First-principles data

Compound, Space group, Case, Theory, mh* (harmonic average over directions) [m_0]
monoclinic CsNa2TaSe3O, Cm, at 3 GPa, DFT (LDA), 1.028